DFT results

1. HfGeTa2O8 in Pmm2: optB88-vdW electron band mass 0.78 m₀
2. BAl5N5P in P3m1, under uniaxial strain of +2.4% in the [0001] direction, other dimensions fixed: DFT-PBEsol electron band mass 0.64 m₀